Calculated properties

amorphous InGaZnO₄ with a low mass density of 5.53 g cm⁻³, In atom (bonded to 5 O; to 6 O without the defect; 2.44 Å from the defect) at an O vacancy holding one H (charge +1; as H on metal; the missing O was bonded to 3 In and 1 Ga; nearest metals Ga at 1.9 Å, In at 2.2 Å, In at 2.4 Å, In at 2.6 Å and Zn at 3.3 Å)
functional: r2SCAN meta-GGA
remark: such values missed their lab check, which had only other elements; a learned potential made the glass; includes a lasting rearrangement of the glass
quadrupole coupling C_Q of ¹¹⁵In: -227 MHz
field-gradient asymmetry η: 0.49